Calculated properties

Crystal & Symmetry & Functional & Splitting of the top two valence bands [eV] \\
\hline
NaZnO & C2/m & DFT-r2SCAN & 1.44 \\